DFT results

amorphous GaZnO_x (Ga/Zn = 1/1), O atom (bonded to 1 Ga and 2 Zn at 1.82 to 2.00 Å), defect-free, quenched sample 6; HSE06 on r2SCAN geometries (remark: such values missed their lab check; a learned potential made the glass); ¹⁷O quadrupolar coupling constant C_Q: 5.60 MHz
a-In–Ga–Zn–O with cation ratio In:Ga:Zn = 2:3:1, O atom (bonded to 1 In and 2 Ga at 1.81 to 2.16 Å), defect-free, quenched sample 4; HSE06 on r2SCAN geometries (remark: such values missed their lab check; a learned potential made the glass); ¹⁷O quadrupolar coupling constant C_Q: 4.36 MHz
amorphous Ga-Zn oxide (Ga:Zn = 1:2), O atom (bonded to 1 Ga and 3 Zn; 3.58 Å from the defect) at an O vacancy (charge +2; the missing O was bonded to 1 Ga and 3 Zn; nearest metals Ga at 2.1 Å, Zn at 2.4 Å, Zn at 2.4 Å, Zn at 2.6 Å and Zn at 3.3 Å); HSE06 on r2SCAN geometries (remark: such values missed their lab check; a learned potential made the glass; includes a lasting rearrangement of the glass); ¹⁷O quadrupolar coupling constant C_Q: 2.90 MHz
amorphous InZnO_x (In/Zn = 1/2), O atom (bonded to 2 In and 2 Zn at 1.95 to 2.61 Å), defect-free, quenched sample 6; DFT (r2SCAN) (remark: such values missed their lab check; a learned potential made the glass); ¹⁷O quadrupolar coupling constant C_Q: 1.68 MHz; asymmetry parameter of the nuclear quadrupole interaction: 0.47
amorphous Ga-Zn oxide (Ga:Zn = 5:1), O atom (bonded to 2 Ga and 1 Zn; 3.82 Å from the defect) at interstitial H (charge -1; as a hydroxyl; nearest metals Ga at 2.3 Å, Ga at 2.5 Å, Ga at 2.6 Å, Zn at 2.7 Å and Ga at 2.9 Å); LAK on r2SCAN geometries (remark: such values missed their lab check; a learned potential made the glass; metals trap two of the electrons); ¹⁷O quadrupolar coupling constant C_Q: 4.51 MHz
a-In–Ga–Zn–O with cation ratio In:Ga:Zn = 3:1:1, O atom (bonded to 1 In, 1 Ga and 1 Zn; 3.24 Å from the defect) at an O vacancy with one H 3.9 Å away (charge -1; as H on metal; the missing O was bonded to 2 In and 1 Zn; the metals nearest to the vacant site are Ga at 1.1 Å, Zn at 1.8 Å, Zn at 2.0 Å, In at 3.3 Å and Zn at 3.4 Å); LAK on r2SCAN geometries (remark: such values missed their lab check; a learned potential made the glass; it may ionize in a larger cell; metals trap two of the electrons, and in HSE06 such forms are almost never as stable as charge +1); ¹⁷O quadrupolar coupling constant C_Q: 4.48 MHz
amorphous InZnO_x (In/Zn = 1/1), O atom (bonded to 3 In and 1 Zn at 2.01 to 2.28 Å), defect-free, quenched sample 7; DFT (r2SCAN) (remark: such values missed their lab check; a learned potential made the glass; the sign means little, as η is near 1); ¹⁷O quadrupolar coupling constant C_Q: 2.20 MHz; asymmetry parameter of the nuclear quadrupole interaction: 0.91
amorphous InGaO_x (In/Ga = 1/1), O atom (bonded to 3 In and 1 Ga; 3.52 Å from the defect) at an O vacancy holding one H (charge -1; as H on metal; the missing O was bonded to 2 In and 2 Ga; nearest metals Ga at 1.9 Å, In at 2.1 Å, In at 2.2 Å, Ga at 2.3 Å and Ga at 3.6 Å); DFT (r2SCAN) (remark: such values missed their lab check; a learned potential made the glass; metals trap two of the electrons, and in HSE06 such forms are almost never as stable as charge +1); ¹⁷O quadrupolar coupling constant C_Q: -3.37 MHz; asymmetry parameter of the nuclear quadrupole interaction: 0.24
a-In–Ga–Zn–O with cation ratio In:Ga:Zn = 5:1:3, O atom (bonded to 4 In; 2.60 Å from the defect) at interstitial H (charge -1; as H on metal; nearest metals Zn at 1.7 Å, In at 1.9 Å, Zn at 2.6 Å, In at 3.2 Å and In at 3.3 Å); DFT (r2SCAN) (remark: such values missed their lab check; a learned potential made the glass; usually not the lowest form at this charge; includes a lasting rearrangement of the glass); ¹⁷O quadrupolar coupling constant C_Q: 2.52 MHz; asymmetry parameter of the nuclear quadrupole interaction: 0.05
a-In–Ga–Zn–O with cation ratio In:Ga:Zn = 2:1:3, O atom (neighbours Zn at 1.98 Å (which has 4 O), Ga at 2.05 Å (4 O), In at 2.12 Å (6 O), Zn at 2.13 Å (5 O); 2.41 Å from the defect) at interstitial H (charge -1; as H on metal; nearest metals Ga at 1.6 Å, In at 1.9 Å, Zn at 2.7 Å, Zn at 3.0 Å and Ga at 3.2 Å); DFT (r2SCAN) (remark: such values missed their lab check; a learned potential made the glass; usually not the lowest form at this charge); ¹⁷O quadrupolar coupling constant C_Q: 3.99 MHz; asymmetry parameter of the nuclear quadrupole interaction: 0.30
amorphous InZnO_x (In/Zn = 2/1), O atom (bonded to 3 In and 1 Zn; 3.68 Å from the defect) at an O vacancy holding one H (charge +1; as H on metal; the missing O was bonded to 3 In; nearest metals In at 2.1 Å, In at 2.2 Å, In at 2.5 Å, Zn at 3.1 Å and Zn at 3.1 Å); DFT (r2SCAN) (remark: such values missed their lab check; a learned potential made the glass); ¹⁷O quadrupolar coupling constant C_Q: 3.82 MHz; asymmetry parameter of the nuclear quadrupole interaction: 0.70
amorphous InGaO_x (In/Ga = 2/1), O atom (bonded to 1 In and 2 Ga at 1.85 to 2.14 Å), defect-free, quenched sample 3; DFT (r2SCAN) (remark: such values missed their lab check; a learned potential made the glass); ¹⁷O quadrupolar coupling constant C_Q: -2.85 MHz; asymmetry parameter of the nuclear quadrupole interaction: 0.74
amorphous In-Ga-Zn oxide (In:Ga:Zn = 10:1:1), O atom (bonded to 3 In and 1 Zn; 3.83 Å from the defect) at interstitial H (charge +1; as a hydroxyl; nearest metals In at 2.6 Å, Ga at 2.7 Å, In at 2.7 Å, In at 3.3 Å and In at 3.4 Å); HSE06 on r2SCAN geometries (remark: such values missed their lab check; a learned potential made the glass; includes a lasting rearrangement of the glass); ¹⁷O quadrupolar coupling constant C_Q: 2.45 MHz
a-In–Ga–Zn–O with cation ratio In:Ga:Zn = 1:3:2, O atom (bonded to 2 Ga and 1 Zn; 3.46 Å from the defect) at an O vacancy with one H 3.8 Å away (charge -1; as H on metal; the missing O was bonded to 3 Ga; the metals nearest to the vacant site are Ga at 1.4 Å, In at 2.1 Å, Zn at 2.4 Å, Ga at 3.3 Å and Ga at 3.4 Å); DFT (r2SCAN) (remark: such values missed their lab check; a learned potential made the glass; metals trap two of the electrons, and in HSE06 such forms are almost never as stable as charge +1); ¹⁷O quadrupolar coupling constant C_Q: 5.62 MHz; asymmetry parameter of the nuclear quadrupole interaction: 0.74
amorphous In-Ga-Zn oxide (In:Ga:Zn = 1:1:2), O atom (bonded to 2 In and 2 Zn; to 2 In and 1 Zn without the defect; 1.81 Å from the defect) at an O vacancy (charge +2; the missing O was bonded to 2 In and 2 Zn; nearest metals Zn at 1.8 Å, In at 2.3 Å, In at 2.3 Å, Zn at 2.8 Å and Ga at 3.3 Å); DFT (r2SCAN) (remark: such values missed their lab check; a learned potential made the glass; the sign means little, as η is near 1); ¹⁷O quadrupolar coupling constant C_Q: 2.53 MHz; asymmetry parameter of the nuclear quadrupole interaction: 0.91
amorphous GaZnO_x (Ga/Zn = 2/1), O atom (bonded to 2 Ga at 1.79 Å), defect-free, quenched sample 4; DFT (r2SCAN) (remark: such values missed their lab check; a learned potential made the glass; the sign means little, as η is near 1); ¹⁷O quadrupolar coupling constant C_Q: 4.92 MHz; asymmetry parameter of the nuclear quadrupole interaction: 0.94
amorphous Ga2O3, O atom (bonded to 3 Ga; 3.97 Å from the defect) at interstitial H (charge -1; as a hydroxyl; nearest metals Ga at 2.4 Å, Ga at 2.5 Å, Ga at 2.8 Å, Ga at 3.0 Å and Ga at 3.0 Å); HSE06 on r2SCAN geometries (remark: such values missed their lab check; a learned potential made the glass; metals trap two of the electrons; includes a lasting rearrangement of the glass); ¹⁷O quadrupolar coupling constant C_Q: 6.16 MHz
a-In–Ga–Zn–O with cation ratio In:Ga:Zn = 5:1:6, O atom (bonded to 2 In and 1 Zn; 2.77 Å from the defect) at interstitial H (charge -1; as H on metal; nearest metals Zn at 1.6 Å, In at 2.0 Å, In at 3.3 Å, In at 3.3 Å and Zn at 3.4 Å); HSE06 on r2SCAN geometries (remark: such values missed their lab check; a learned potential made the glass; usually not the lowest form at this charge); ¹⁷O quadrupolar coupling constant C_Q: -4.76 MHz
a-In–Ga–Zn–O with cation ratio In:Ga:Zn = 1:4:1, O atom (bonded to 3 Ga; 2.93 Å from the defect) at an O vacancy (charge +2; the missing O was bonded to 3 Ga; nearest metals Ga at 2.4 Å, Ga at 2.8 Å, Ga at 2.9 Å, Ga at 3.2 Å and Ga at 3.3 Å); DFT (r2SCAN) (remark: such values missed their lab check; a learned potential made the glass; includes a lasting rearrangement of the glass); ¹⁷O quadrupolar coupling constant C_Q: 4.74 MHz; asymmetry parameter of the nuclear quadrupole interaction: 0.39
a-In–Ga–Zn–O with cation ratio In:Ga:Zn = 1:2:1, O atom (bonded to 1 In, 1 Ga and 1 Zn at 1.83 to 2.13 Å), defect-free, quenched sample 6; HSE06 on r2SCAN geometries (remark: such values missed their lab check; a learned potential made the glass); ¹⁷O quadrupolar coupling constant C_Q: 4.97 MHz
amorphous InGaO_x (In/Ga = 1/5), O atom (bonded to 1 In and 2 Ga; 3.23 Å from the defect) at interstitial H (charge -1; as a hydroxyl; nearest metals Ga at 2.6 Å, Ga at 2.6 Å, Ga at 2.8 Å, Ga at 2.8 Å and In at 3.0 Å); HSE06 on r2SCAN geometries (remark: such values missed their lab check; a learned potential made the glass; the structure isn't a minimum in HSE06; metals trap two of the electrons, and in HSE06 such forms are almost never as stable as charge +1; includes a lasting rearrangement of the glass); ¹⁷O quadrupolar coupling constant C_Q: 2.18 MHz
amorphous GaZnO_x (Ga/Zn = 1/5), O atom (bonded to 1 Ga and 3 Zn; to 1 Ga and 2 Zn without the defect; 3.26 Å from the defect) at an O vacancy holding one H (charge -1; as H on metal; the missing O was bonded to 4 Zn; nearest metals Zn at 1.6 Å, Zn at 1.8 Å, Zn at 2.1 Å, Zn at 2.3 Å and Zn at 3.1 Å); LAK on r2SCAN geometries (remark: such values missed their lab check; a learned potential made the glass; it may ionize in a larger cell; metals trap two of the electrons, and in HSE06 such forms are almost never as stable as charge +1; the sign means little, as η is near 1); ¹⁷O quadrupolar coupling constant C_Q: -2.13 MHz
amorphous In-Ga-Zn oxide (In:Ga:Zn = 2:1:1), O atom (bonded to 2 In and 1 Ga at 1.90 to 2.07 Å), defect-free, quenched sample 8; HSE06 on r2SCAN geometries (remark: such values missed their lab check; a learned potential made the glass); ¹⁷O quadrupolar coupling constant C_Q: 4.86 MHz
amorphous InZnO_x (In/Zn = 5/1), O atom (bonded to 3 In and 1 Zn; 2.94 Å from the defect) at an O vacancy (charge 0; the missing O was bonded to 1 In and 2 Zn; nearest metals Zn at 1.6 Å, Zn at 1.6 Å, In at 1.8 Å, In at 3.1 Å and In at 3.6 Å); DFT (r2SCAN) (remark: such values missed their lab check; a learned potential made the glass); ¹⁷O quadrupolar coupling constant C_Q: 2.07 MHz; asymmetry parameter of the nuclear quadrupole interaction: 0.53
amorphous In₂O₃ (a-In₂O₃), O atom (bonded to 4 In; 3.39 Å from the defect) at an O vacancy holding one H (charge +1; as H on metal; the missing O was bonded to 3 In; nearest metals In at 2.1 Å, In at 2.2 Å, In at 2.3 Å, In at 3.1 Å and In at 3.2 Å); HSE06 on r2SCAN geometries (remark: such values missed their lab check; a learned potential made the glass); ¹⁷O quadrupolar coupling constant C_Q: 1.72 MHz
amorphous InGaO_x (In/Ga = 1/2), O atom (bonded to 1 In and 2 Ga at 1.84 to 2.13 Å), defect-free, quenched sample 3; DFT (r2SCAN) (remark: such values missed their lab check; a learned potential made the glass); ¹⁷O quadrupolar coupling constant C_Q: 5.54 MHz; asymmetry parameter of the nuclear quadrupole interaction: 0.49
amorphous In-Ga-Zn oxide (In:Ga:Zn = 4:1:1), O atom (bonded to 2 In and 1 Ga; 3.62 Å from the defect) at interstitial H (charge -1; as a hydroxyl; nearest metals Zn at 2.4 Å, In at 2.7 Å, In at 3.1 Å, Ga at 3.1 Å and Ga at 3.2 Å); HSE06 on r2SCAN geometries (remark: such values missed their lab check; a learned potential made the glass; it may ionize in a larger cell; metals trap two of the electrons, and in HSE06 such forms are almost never as stable as charge +1; includes a lasting rearrangement of the glass); ¹⁷O quadrupolar coupling constant C_Q: 4.45 MHz
amorphous InZnO_x (In/Zn = 1/3), O atom (bonded to 2 In and 2 Zn; to 1 In and 2 Zn without the defect; 3.90 Å from the defect) at an O vacancy holding two H (charge +2; as one H on metal and a hydroxyl; the missing O was bonded to 1 In and 3 Zn; nearest metals In at 1.9 Å, Zn at 2.2 Å, Zn at 2.2 Å, Zn at 2.3 Å and In at 3.3 Å); DFT (r2SCAN) (remark: such values missed their lab check; a learned potential made the glass); ¹⁷O quadrupolar coupling constant C_Q: -1.93 MHz; asymmetry parameter of the nuclear quadrupole interaction: 0.42
a-In–Ga–Zn–O with cation ratio In:Ga:Zn = 2:1:2, O atom (bonded to 2 In and 2 Zn; 3.98 Å from the defect) at an O vacancy holding one H (charge +1; as H on metal; the missing O was bonded to 2 In and 1 Ga; nearest metals In at 2.0 Å, Ga at 2.0 Å, In at 2.1 Å, Ga at 3.2 Å and Zn at 3.6 Å); DFT (r2SCAN) (remark: such values missed their lab check; a learned potential made the glass; includes a lasting rearrangement of the glass); ¹⁷O quadrupolar coupling constant C_Q: 2.97 MHz; asymmetry parameter of the nuclear quadrupole interaction: 0.45